Within HSE06 hybrid DFT, Mn2FePd9 (P-3m1) is found to have a magnetization M of 1.22 μ_B/atom.
Within DFT (PBEsol), Ti4TaCrGe4 (P3m1, trigonal) is found to have a magnetization M of 0.26 μ_B/atom.